Calculated properties

Compound & Space group & Functional & Lowest optical-branch frequency at the BZ center (negative for an imaginary mode) [cm⁻¹] \\
\hline
NbTiV & P4/nmm & DFT-PBEsol & 71.84 \\
Ag$_{2}$Cu$_{3}$ & P4/mmm & DFT-PBEsol & 49.15 \\
Nb2WMo3 & Cmmm & DFT-PBEsol & 127.1 \\
Ag$_{2}$Br$_{2}$Cl$_{3}$Cs$_{3}$ & I4/mmm & PET-OMAD-S (machine-learned potential) & 18.23 \\
As$_{2}$Ni$_{5}$ & Ibam & DFT-PBEsol & 13.28 \\
Ge$_{4}$Ir$_{2}$LaSr & Amm2 & DFT-PBEsol & 48.63 \\
Mg$_{3}$Se$_{4}$Sn & I$\bar{4}$2m & DFT-PBEsol & 45.05 \\
BeHg$_{4}$Te$_{5}$ & Cm & PET-MAD-S 1.6 (machine-learned potential) & 20.04 \\
AlIn$_{4}$P$_{4}$Sb & Imm2 & PET-OMat-S (machine-learned potential) & 35.65 \\
AlInPSb & Cc & DFT-PBEsol & 56.30 \\
AgAlZr & Cmcm & DFT-PBEsol & 75.48 \\
Ta2Nb5Co6 & R-3m & MACE-MPA-0 (machine-learned potential) & 69.39 \\
Ag$_{2}$Au$_{4}$Pd$_{5}$ & P$\bar{1}$ & EAM (force field) & 55.74 \\
Al$_{3}$Ca$_{2}$Cu & P6$_{3}$/mmc & DFT-PBEsol & 106.2 \\
Co$_{3}$Ni$_{2}$Pt & C2/m & DFT-PBEsol & 114.9 \\
Rb2Cd2SSe2 & C2/m & PET-OMAD-S+D3(BJ) (machine-learned potential) & 32.69 \\
TlCl2Br & Cm & rVV10 & 33.66 \\
Cu$_{6}$TaTi$_{2}$ & P6/mmm & PET-MAD-S 1.6 (machine-learned potential) & 41.32 \\
CoCu$_{2}$Zr & I4/mmm & DFT-PBEsol & 144.4 \\
BiGaSnTe & R3m & rVV10 & 32.08 \\
Fe$_{3}$LaTa$_{2}$ & P4/mmm & PET-OMat-S (machine-learned potential) & 51.26 \\
Ge$_{2}$MgSc$_{2}$ & P4/mbm & PET-OMat-S (machine-learned potential) & 127.5 \\
Co$_{3}$Fe$_{4}$Ni$_{2}$Pt & P4mm & EAM (force field) & 74.23 \\
CrFe$_{2}$Rh$_{3}$ & Cmmm & PET-OMat-S (machine-learned potential) & 104.8 \\
Ag8Al & I4/mmm & PET-OMAD-S (machine-learned potential) & 88.37 \\
IrOY$_{3}$ & Cmcm & SevenNet-l3i5 (machine-learned potential) & 49.48 \\
AlCoCu$_{5}$ & R3m & DFT-PBEsol & 57.42 \\
ordered Rb$_{2}$S$_{0.5}$Se$_{0.5}$ & P4/mmm & DFT-PBEsol & 48.04 \\
LiO$_{3}$Ru & R$\bar{3}$c & DFT-PBEsol & -159.5 \\
Ca$_{2}$O$_{8}$Zr$_{3}$ & C2/m & SevenNet-l3i5 (machine-learned potential) & 99.48 \\
Cs$_{2}$HgK$_{2}$Sb$_{2}$ & R$\bar{3}$m & PET-OMAD-S (machine-learned potential) & -32.61 \\
Ga$_{2}$SeSi & I$\bar{4}$2d & DFT-PBEsol & 67.11 \\